Simulation summary

Mg$_{3}$S$_{2}$Se (space group P$\bar{4}$m2, tetragonal)
functional: DFT-PBEsol
calculated smallest valence-to-conduction band gap at the same k-point: 2.796 eV

BaZnO$_{2}$ (space group P4/nmm, tetragonal)
functional: DFT (LDA)
calculated smallest valence-to-conduction band gap at the same k-point: 2.617 eV

Zn$_{7}$STe$_{6}$ (space group I$\bar{4}$m2, tetragonal)
functional: hybrid DFT (HSE06)
calculated smallest valence-to-conduction band gap at the same k-point: 2.107 eV

Na$_{4}$SO$_{5}$ (space group I4, tetragonal)
functional: mBJ
calculated smallest valence-to-conduction band gap at the same k-point: 5.327 eV

Ti$_{3}$S$_{5}$Te (space group P31m, trigonal), lattice fixed to that of Hf$_{3}$S$_{5}$Te
functional: rev-vdW-DF2
calculated smallest valence-to-conduction band gap at the same k-point: 0.285 eV

TlBiSTe (space group R3m), on the lattice of KBiSTe
functional: hybrid DFT (HSE06)
calculated smallest valence-to-conduction band gap at the same k-point: 1.061 eV

HfPd$_{2}$Se$_{6}$ (space group C2/m, monoclinic)
functional: HISS
calculated smallest valence-to-conduction band gap at the same k-point: 1.178 eV

LiSb3O4Br2 (space group Amm2), +2% biaxial strain in the (100) plane
functional: DD-RSH-CAM
calculated smallest valence-to-conduction band gap at the same k-point: 3.820 eV

CsTaI6 (space group C2/m)
functional: hybrid DFT (HSE06)
calculated smallest valence-to-conduction band gap at the same k-point: 1.934 eV

B$_{4}$NP$_{2}$As (space group P3m1, trigonal), at 7.5 GPa
functional: MS2
calculated smallest valence-to-conduction band gap at the same k-point: 0.305 eV

CdTe (space group P4$_{2}$/mnm, tetragonal)
functional: hybrid DFT (HSE06)
calculated smallest valence-to-conduction band gap at the same k-point: 1.630 eV
hole effective mass (harmonic mean over directions): 0.320 m0
measured: CdTe (F-43m): hole mass 0.72 m_e; CdTe (sphalerite, F-43m): band gap 1.5 eV (at Γ)

Al$_{3}$Cu$_{3}$SeS$_{5}$ (space group P31m, trigonal), lattice fixed to that of Sc$_{3}$Cu$_{3}$SeS$_{5}$
functional: HISS
calculated smallest valence-to-conduction band gap at the same k-point: 2.758 eV
hole effective mass (harmonic mean over directions): 0.868 m0

Na$_{3}$NO$_{3}$Se (space group R3c, rhombohedral), lattice fixed to that of Ag$_{3}$NO$_{3}$Se
functional: HLE17
calculated smallest valence-to-conduction band gap at the same k-point: 3.262 eV

CsRbZnFeH6 (space group P3m1)
functional: N12-SX
calculated smallest valence-to-conduction band gap at the same k-point: 3.931 eV

Na$_{2}$PtS$_{2}$ (space group Immm, orthorhombic)
functional: DD-r2SCANH
calculated smallest valence-to-conduction band gap at the same k-point: 2.898 eV

SrLuF$_{5}$ (space group Immm, orthorhombic)
functional: hybrid DFT (HSE06)
calculated smallest valence-to-conduction band gap at the same k-point: 8.270 eV